Computed values

Formula & Space group & System & Functional & Remark & Result & lab value \\
\hline
HfZrS$_4$ & P2/m & - & PBE+D3(BJ) & - & average interlayer spacing 5.731 angstrom & - \\
La$_2$LuScO$_6$ & R3 & - & mBJ & - & m$_h$* (harmonic average over directions) 1.504 m_e & - \\
orthorhombic CsPbBr$_3$(010) & - & 6.8 Å film & DFT-PBE & - & ionization energy 5.88 eV & CsPbBr3 (Pnma): ionisation energy = 5.91 eV (film, UPS) \\
Ni$_2$GaAs & Pmc2$_1$ & - & DFT-PBE & - & V/N 13.8 Å³/atom & - \\
SnSSe(110) & I4$_1$md & 10.6 Å film & DFT (LDA) & - & ionization energy 5.96 eV & - \\
TiSnS2Se2 & C2/m & sheet, 2 layers & PBE+D3(BJ) & - & near-Fermi-level density of states (DOS, window half-width ≈ 0.2 eV) 0.234 states/eV per atom & - \\
defect chalcopyrite CdAl$_2$S$_4$ & I-4 & neutral missing Al atom (site 1 of 2), 35-atom cell & DFT-PBEsol & - & average displacement of first-nearest-neighbor atoms away from the defect site -0.517 angstrom; maximum atomic displacement in the host lattice 0.793 angstrom & - \\
YLuZn17 & R3m & - & DFT-PBEsol & - & V/N 15.1 Å³/atom & - \\
AgInS$_2$ & P3m1 & - & DFT-PBEsol & - & unit-cell edge length a 4.089 angstrom; c lattice constant 6.661 angstrom & - \\
LaY & P-6m2 & (11-20) surface, 8.9 Å film & DFT-PBE & - & work function φ 2.89 eV & - \\
YInN2 & P4/nmm & (100) surface, 8.6 Å film & DFT (LDA) & - & work function φ 4.14 eV & - \\
Sn3GeSi8 & Cm & - & DFT-PBE & - & V/N 24.6 Å³/atom & - \\
Li$_2$AgCd(110) & F-43m & 9.1 Å film & DFT-PBEsol & - & average nearest-neighbor distance 2.742 angstrom; z$_{max}$ − z$_{min}$ of the slab's atomic positions 7.145 angstrom; minimum nearest-neighbour distance 2.706 angstrom & - \\
BiInI2Br4 & P1 & sheet, 3 layers & DFT (LDA) & - & CBM depth below vacuum 4.63 eV & - \\
Ba$_2$AgSb & Fm-3m & - & DFT-r2SCAN & doubtful: it includes the strain energy of another functional's geometry & heat of formation -0.86 eV per atom & - \\
MgLaHg$_2$(110) & Fm-3m & 10.5 Å film & DFT-PBE & - & specific surface energy 0.70 J/m^2 & - \\